## Sc(C5H5)2Cl* + Al(CH₃)₂Cl* → Sc(C5H5)2* + Al(CH₃)₂Cl₂* on Al₃Sc(111) (Al/Sc-terminated)
r²SCAN+rVV10//rev-vdW-DF2 results
remark: this method puts whole depositions too far uphill
ΔrE for separately adsorbed species: 0.43 eV

## SnBrI⁻ + I dissociation channel of electron attachment to an isolated SnBrI₂ molecule
CCSD(T)//ωB97X-D3(BJ) results
remark: not checked against measurements
thermochemical threshold Eth(0 K): -0.95 eV

## Si(001)-(2×1)-Cl surface, reaction SiH4(g) + Cl* → H* + SiH3Cl(g) (exchange with a surface group; the two bonds swap partners) at a surface Ge atom next to Si, lateral cell area of 2.36 nm²
r²SCAN+rVV10 results
remark: not checked against measurements; other bonds change too
net reaction energy including product desorption, from separated reactants to separated products: -0.25 eV
reaction energy to the adsorbed product state, referenced to the separated reactants, before desorption: -0.15 eV

## the aqueous conversion of [TaO(OH)3(H2O)2] (distorted octahedral, singlet) to [Ta(OH)5(H2O)] (octahedral, singlet), balanced by liquid water
PBE0-D3(BJ)/SMD//B3LYP-D4 with no outer waters results
remark: not checked against measurements
standard Gibbs free energy change at 25 °C: -4.6 kJ mol⁻¹